Calculated properties

two-atom system of uncharged Y and Pd in free space, lowest electronic state found, head-on collision, vs. center-of-mass energy
functional: scalar-relativistic ωB97M-V
remark: not checked against measurements
minimum interatomic separation R_min in a collision at 1000 eV: 0.676 Å
minimum interatomic separation R_min in a collision at 3000 eV: 0.4779 Å